Computed values

Formula; Space group; System; Theory; Thermoelectric power at 600 K and a carrier density of 1e+18 cm⁻³ [μV K⁻¹]; Thermoelectric power at 600 K and a carrier density of 1e+19 cm⁻³ [μV K⁻¹]; Thermoelectric power at 600 K and a carrier density of 1e+20 cm⁻³ [μV K⁻¹]
ordered Mg0.5Hg0.5S; P3m1; electrons in the conduction band; HSE06 + spin-orbit coupling; -359; -175; -55